When Cu3YBa2O6F (space group Pmmm) is calculated with HSE06, the calculated bandgap energy is 2.58 eV.
We ran r²SCAN on RuMo3V2 (space group I41/amd) and found that its free-carrier plasma frequency is 5.08 eV, its rms Fermi velocity ⟨v_F²⟩^(1/2) is 4.78 ×10⁵ m/s, its figure of merit ρ_0λ is 10.0 ×10⁻¹⁶ Ω m², its plasma frequency along the direction where it is lowest is 5.06 eV, its maximum plasma energy ħω_p is 5.09 eV and its ρλ product along the best axis is 9.90 ×10⁻¹⁶ Ω m².
We ran r²SCAN on Pd4Sr2GeAs3 (space group P-4m2) and found that its number of 4d electrons per palladium atom in filled states is 9.3, its palladium 4d band centre (filled states only, Fermi level at zero) is -3.38 eV, its number of 4s electrons per germanium atom in filled states is 1.6, its germanium 4s band centre (filled states only, Fermi level at zero) is -8.36 eV, its number of 4p electrons per germanium atom in filled states is 2.9 and its germanium 4p band centre (filled states only, Fermi level at zero) is -3.14 eV.
When Y6BTe5 (space group C2/m) is calculated with r2SCAN+rVV10, the number of 5p electrons per tellurium atom in filled states is 4.6 and the tellurium 5p band centre (filled states only, Fermi level at zero) is -4.16 eV.
When LaNaP4O12 (space group P21/c) is calculated with r2SCAN with spin–orbit coupling, the r2SCAN E_g w/ SOC is 6.01 eV.
We ran r²SCAN on Pd2Mg5 (space group Ibam) and found that its imaginary part of the dielectric constant due to interband transitions at 3 eV is 5.0 and its imaginary part of the dielectric constant due to interband transitions at 5 eV is 2.5.
When AgMgSe2O6 (space group C2/m) is calculated with r²SCAN, the avg. spin mag. moment per Ag (own + induced) is 1 μB.
When In3ZnLa (space group I4mm) is calculated with r²SCAN, the CIELAB lightness L* is 83, the a* coordinate in CIELAB color space is 1, the colour coordinate b* is -2 and the CIELAB chroma C* is 2.
When Ni3Se8 (space group R-3) is calculated with r²SCAN, the nickel electric field gradient (V_zz) is 1.70 ×10²¹ V/m², the η of the EFG at Ni is 0.47, the modulus of the nickel nuclear quadrupole coupling e²Qq/h is 6.64 MHz and the highest Ni NQR frequency is 3.44 MHz.
We ran r²SCAN on Fe4ZrB4 (space group P42/nmc) and found that its magnetic moment is 0.00 μB/atom.
When CrMo5Si2 (space group P-4m2) is calculated with r²SCAN, the number of 4d electrons per molybdenum atom in filled states is 5.3, the molybdenum 4d band centre (filled states only, Fermi level at zero) is -3.14 eV, the number of 3d electrons per chromium atom in filled states is 5.2, the chromium 3d band centre (filled states only, Fermi level at zero) is -2.34 eV, the number of 3p electrons per silicon atom in filled states is 2.8 and the silicon 3p band centre (filled states only, Fermi level at zero) is -4.40 eV.
When U3SrRb4O12 (space group Im-3m) is calculated with HSE06, the calculated bandgap energy is 3.90 eV.
When BaCuIn4 (space group Pmma) is calculated with r²SCAN, the DOS(E_F) is 0.33 per eV per atom.
We ran r²SCAN on MgPdIn2 (space group Cmcm) and found that its ΔE_f is -0.44 eV atom⁻¹.
When cubic perovskite lead metagermanate is calculated with HSE06, the calculated minimum direct energy gap is 3.01 eV, the bandgap calculated with spin–orbit coupling (SOC) is 0.83 eV and the calculated spin-orbit-corrected direct band-gap energy is 2.95 eV. As measured, PbGeO3 (phase not stated) has an optical gap of 3.94 eV (powder, nanostructure, flower-like microstructures of nanorods 100-300 nm wide, optical absorption edge).
We ran r²SCAN on Fe3Sb (space group Fm-3m) and found that its number of 3d electrons per iron atom in filled states is 6.9, its iron 3d band centre (filled states only, Fermi level at zero) is -2.56 eV, its number of 5s electrons per antimony atom in filled states is 1.5, its antimony 5s band centre (filled states only, Fermi level at zero) is -11.27 eV, its number of 5p electrons per antimony atom in filled states is 3.8 and its antimony 5p band centre (filled states only, Fermi level at zero) is -5.19 eV.
We ran r²SCAN on Ni12Mn3Zr (space group P4/mmm) and found that its ΔE_f is -0.23 eV atom⁻¹.
We ran r²SCAN on Sn2Zn3Au2 (space group P63/mmc) and found that its mean atoms-in-molecules (AIM) basin volume for Au is 23.6 Å^3, its mean atoms-in-molecules (AIM) basin volume for Zn is 15.1 Å^3 and its mean atoms-in-molecules (AIM) basin volume for Sn is 22.9 Å^3.
We ran r²SCAN on InMgDy (space group P-62m) and found that its magnesium electric field gradient (V_zz) is 0.24 ×10²¹ V/m², its η of the EFG at Mg is 0.48, its modulus of the magnesium nuclear quadrupole coupling e²Qq/h is 1.15 MHz and its highest Mg NQR frequency is 0.332 MHz.
We ran r2SCAN+rVV10 on PaSc2Rb2Se6 (space group C2/m) and found that its electron DOS effective mass is 1.8 m0, its effective density of states at the conduction band edge at 300 K is 6.1e+19 cm^-3, its separation between the lowest conduction band and the next one of the same spin is 0.06 eV, its energy offset to the CBM of the other spin channel is 0.08 eV, its hole DOS mass m_dh is 13 m0 and its effective density of states at the valence band edge at 300 K is 1.2e+21 cm^-3.
When BiNaTe2 (space group R-3m) is calculated with HSE06, the calculated minimum direct energy gap is 1.85 eV, the bandgap calculated with spin–orbit coupling (SOC) is 0.76 eV and the calculated spin-orbit-corrected direct band-gap energy is 0.85 eV.
We ran r²SCAN on MgPd6Pt (space group Fm-3m) and found that its volume per atom is 15.0 Å^3/atom.
We ran r2SCAN+rVV10 shifted to the HSE06 gap on In2GeTe (space group I-42d) and found that its calculated absorption onset relative to the band gap is 0.11 eV, its direct absorption edge (α = 10 μm⁻¹) is 1.82 eV, its absorption coefficient at 589 nm from direct transitions is 34 per μm and its theoretical maximum power conversion efficiency of a 0.5 μm thick solar cell from direct absorption is 13.4 %.
When Pt2NiY3 (space group P21/m) is calculated with r²SCAN, the total DOS at the Fermi energy calculated with SOC is 0.65 per eV per atom and the cohesive energy with SOC is 5.52 eV atom⁻¹.